DFT results

At the DFT (LDA) level, beta-InSe (P6_3/mmc) shows a CBM effective mass of 0.06 m_0. Experiment gives InSe (phase not stated) an electron mass of 0.143 m_e.
At the vdW-DF2 level, ordered AuAl0.5Ga0.5S2 (I222) (remark: doubtful) shows a CBM effective mass of 0.63 m_0.
At the DFT-PBEsol level, SrSiV2O8 (P-3) (remark: doubtful) shows a CBM effective mass of 3.43 m_0.
According to WC, CuAuAl2Se4 (I-4) has a CBM effective mass of 0.08 m_0.
According to hybrid DFT (HSE06), α-PbO2-type GeO2 (Pbcn) has a CBM effective mass of 0.25 m_0.
According to DFT-PBEsol, K2Cu2SiC3 (I4mm) has a CBM effective mass of 0.45 m_0.
At the rVV10 level, a sheet of GaSF (P3m1) (1 layer) shows a CBM effective mass of 0.21 m_0.
According to DFT-PBEsol, CaHOAt (C2/m) has a CBM effective mass of 0.23 m_0.
According to r2SCAN+D3(BJ), InGa5Se2S4 (Cm) has a CBM effective mass of 0.20 m_0.
At the DFT-PBEsol level, Ir4Sb3AsS4 (R3) (remark: doubtful) shows a CBM effective mass of 0.44 m_0.
At the DFT (LDA) level, BiAsS3 (Pnma) shows a CBM effective mass of 0.20 m_0.
According to GAM, CaCu3SiGe3O12 (R-3) has a CBM effective mass of 4.20 m_0.
At the PBEsol+D3 level, a sheet of CdAt2 (R-3m) (2 layers) shows a CBM effective mass of 0.15 m_0.
According to DFT (LDA), Ca2NbN3 (C2/c) has a CBM effective mass of 0.47 m_0.
At the DFT (r2SCAN) level, HfTi2SiO8 (Imm2) shows a CBM effective mass of 1.92 m_0.
According to DFT (LDA), CsAlH2 (Cmcm) (remark: doubtful) has a CBM effective mass of 0.28 m_0.